Computed values

[DFT (PBE)] GeZrTi₂O₈ (Imm2), with the lattice vectors of HfZrTi₂O₈: direction-averaged hole mass mh (harmonic mean) = 2.337 m_e